Computed values

formula, symmetry, system, method, remark, energy of substitution [eV]
CaIn2Si2, #3, "antimony-on-silicon substitution (5-fold site), 1 in 12", r2SCAN, doubtful: it includes the strain energy of another functional's geometry, -0.71
Rb2MnS2, #72, "gold-on-manganese substitution, 1 in 6", PET-OMat-S+D3(BJ) (machine-learned potential), not the ground state, 0.89